Computed values

a-HfO2 with a surface OH coverage of 6.7 per nm², reaction O-[C3H9Si]* + ZrCp(NMe2)3 → O-Zr(C5H5)(NMe2)2* + [C3H9Si]NMe2 (ZrCp(NMe2)3 = (cyclopentadienyl)tris(dimethylamido)zirconium) at a full inhibitor layer of (dimethylamino)trimethylsilane (bound by SiMe3(NMe2) + H* → SiC3H9* + C2H7N; 2.5 per nm²), in-plane cell area 1.19 nm², pressure of the gas 10 Pa by transition-state theory on HSE06-D3(BJ)//r²SCAN+rVV10 (remark: not checked against measurements; a higher saddle may lie on the way; from a constrained structure, not a true saddle; one patch of a glass that a learned potential made; with estimated vibrations) -> log10 of the first-order rate constant for reaction of the adsorbed species, in s⁻¹, at 250 °C -19.5
TiN(100) (clean surface), reaction Mo(CO)6 → Mo(CO)5* + CO* at a full inhibitor layer of acetic acid (bound by AcOH → C2H3O2* + ½ H2; 5.6 per nm²), in-plane cell area 1.78 nm², pressure of the gas 10 Pa by transition-state theory on optB88-vdW//r²SCAN+rVV10 (remark: not checked against measurements; a by-product's leaving isn't counted; the product can fall back, so it assumes a further step that takes 1 s; with estimated vibrations) -> lg(r_net / s⁻¹) per site, competing pathways excluded, T = 150 °C -25.5, lg(r_net / s⁻¹) per site, competing pathways excluded, T = 250 °C -23.7, lg(r_net / s⁻¹) per site, competing pathways excluded, T = 350 °C -22.4